Simulation summary

| formula | symmetry | system | theory | remark | result |
|---|---|---|---|---|---|
| NiAgCu2 | I4/mmm, tetragonal | - | DFT (PBEsol) | - | ΘD (elastic) 335.8 K |
| Mg2Cd3ZnS6 | P3m1, trigonal | - | HSE12s | - | calculated largest eigenvalue gap in the neighborhood of the Fermi level 2.811 eV; calculated electronic gap between occupied and empty levels 2.811 eV |
| Co5Al4Ge | P4/mmm | Fe substituting for Co (site 2 of 3), 1 in 20 | DFT (PBEsol) | - | a 2.838 Å; unit cell dimension c 14.10 Å; ⟨dNN⟩ (dopant site, 8-fold coordination) 2.434 Å; per-atom volume change ΔV/V0 -0.003 % |
| AlSBr | C2/m, monoclinic | germanium incorporated on the aluminum sublattice, 1-in-12 replacement | SCAN+rVV10 | - | net spin magnetization integrated over the cell 1 μB; highest spin magnetic moment among all atomic sites 0.214 μB |
| CdPbO3 | R-3, rhombohedral | phosphorus incorporated on the oxygen sublattice, 1-in-18 replacement | optB88-vdW | - | calculated electronic gap between occupied and empty levels 0.000 eV |
| Hf2PtNiSi2 | R3m, rhombohedral | - | DFT (r2SCAN) | - | ΔEf -0.95 eV atom⁻¹ |
| Bi2Sb2S3Se3 | - | tin incorporated on the antimony sublattice (6-fold site) in a sheet, 1-in-12 replacement | DFT (r2SCAN) | doubtful | VBM depth below vacuum 4.97 eV |
| CoCu4Al5 | C2/m, monoclinic | (100)-oriented surface, 15.0 Å thick film | DFT (r2SCAN) | - | surface energy per unit area 1.79 J m-2 |
| Sc5GaN6 | C2/m, monoclinic | neutral missing scandium atom (site 3 of 3), 36-atom supercell | DFT (r2SCAN) | - | average outward movement of the atoms coordinating the defect site 0.138 Å; largest host-atom relaxation distance 0.220 Å |
| rutile VO2 | P42/mnm, tetragonal | selenium incorporated on the oxygen sublattice, Se doping level: 12.5% | DFT (PBEsol) | - | density of states N(E) averaged over approximately EF ± 0.4 eV 0.583 states/eV per atom; spin polarization near the Fermi level 34.04 %; net spin magnetization integrated over the cell 2.328 μB; highest spin magnetic moment among all atomic sites 1.002 μB |
| Pb2Sn2S3Se | Pm, monoclinic | germanium incorporated on the tin sublattice (next to 4 S and 2 Se), 1-in-8 replacement | DFT (r2SCAN) | doubtful: it includes the strain energy of another functional's geometry | substitutional energy 0.53 eV |
| Sc7Rh2Se2 | Imm2, orthorhombic | (010)-oriented surface, 7.0 Å thick film | hybrid DFT (HSE06) | - | calculated VBM–CBM gap 0.00 eV |
| W3Cr2N5 | P-6m2 | - | DFT (PBEsol) | - | density of states N(E) averaged over approximately EF ± 0.4 eV 0.662 states/eV per atom |
| Co3PtNi2 | I41/amd, tetragonal | (001)-oriented surface, 5.3 Å thick film | SOGGA | - | density of states N(E) averaged over approximately EF ± 0.2 eV 1.607 states/eV per atom; spin polarization near the Fermi level -76.57 %; highest spin magnetic moment among all atomic sites 1.963 μB |
| LaBrI2 | Cmcm, orthorhombic | isolated sheet, 2 layers thick | DFT (LDA) | - | calculated Eg (direct) 2.303 eV |
| Rb4SSe | R-3m, rhombohedral | - | DFT (PBEsol) | - | ΔEf -1.05 eV atom⁻¹ |
| Hf4PtGa3 | Pmm2, orthorhombic | neutral antisite gallium on the platinum sublattice, 32-atom supercell | DFT (r2SCAN) | - | average outward movement of the atoms coordinating the defect site 0.029 Å; largest host-atom relaxation distance 0.067 Å |
| CaAuZn2 | - | (010)-cut slab, thickness: approx. 10 Å, indexing: ordered cell, substitution: Sr for outermost Ca | WC | - | work function φ 1.21 eV |
| Sr3Pd8Au | C2/m, monoclinic | - | GAM | - | density of states N(E) averaged over approximately EF ± 0.4 eV 0.629 states/eV per atom |
| CsK2Cl3 | Immm, orthorhombic | - | DFT (PBEsol) | - | calculated VBM–CBM gap 4.85 eV |
| Ru2PtCuAl2 | Cmmm, orthorhombic | neutral antisite ruthenium on the copper sublattice, 24-atom supercell | hybrid DFT (HSE06) | - | density of states N(E) averaged over approximately EF ± 0.4 eV 0.434 states/eV per atom |
| BeZn3Te4 | P-4m2, tetragonal | antimony incorporated on the tellurium sublattice (next to 2 Be and 2 Zn), 1-in-16 replacement | DFT (r2SCAN) | - | calculated largest eigenvalue gap in the neighborhood of the Fermi level 1.903 eV; calculated electronic gap between occupied and empty levels 0.000 eV |
| AuSn3Sb | P21/c, monoclinic | (001)-oriented surface, 11.9 Å thick film | hybrid DFT (HSE06) | doubtful: it includes the strain energy of another functional's geometry | surface energy per unit area 0.37 J m-2 |
| BaAg2SiSTe3 | Cm | Ga substituting for Si, 1 in 4 | DFT (r2SCAN) | - | a 8.866 Å; b lattice parameter 10.55 Å; unit cell dimension c 6.670 Å; mean distance between the dopant and the closest atom 2.258 Å; per-atom volume change ΔV/V0 -1.094 % |
| NbCrP | P-62m | (10-10) surface, 11.0 Å film | DFT (PBEsol) | - | total magnetic moment per atom 0.09 μ_B/atom |
| PbSn2Te3 | Immm, orthorhombic | (100)-oriented surface, 6.7 Å thick film | HSEsol+SOC | doubtful: it includes the strain energy of another functional's geometry | surface energy per unit area 0.49 J m-2 |
| RbLi2F3 | I4/mmm, tetragonal | (100)-oriented surface, 3.8 Å thick film | WC | - | surface energy per unit area 0.44 J m-2 |
| sphalerite ZnTe | - | chromium incorporated on the zinc sublattice, 1-in-16 replacement | DFT (r2SCAN) | - | a 6.124 Å; ⟨dNN⟩ (dopant site, 4-fold coordination) 2.704 Å; per-atom volume change ΔV/V0 0.523 % |
| VTi3C3N | R3m | (11-20) surface, 6.0 Å film | HISS | - | calculated VBM–CBM gap 0.00 eV |
| Mg2Pd3Zn | P4/mmm, tetragonal | (101)-oriented surface, 11.4 Å thick film | DFT (LDA) | doubtful: it includes the strain energy of another functional's geometry | surface energy per unit area 1.96 J m-2 |
| Y8Sb3Te4S | R-3m, rhombohedral | germanium incorporated on the antimony sublattice, 1-in-6 replacement | HISS | - | density of states N(E) averaged over approximately EF ± 0.4 eV 0.348 states/eV per atom |
| SrPbH6 | R-3 | - | DFT (r2SCAN) | - | reflectivity at 589 nm 27.34 %; index of refraction n for 589 nm light 3.116; index of refraction n for 193 nm light 1.644; extinction coefficient κ (λ = 193 nm) 1.574 |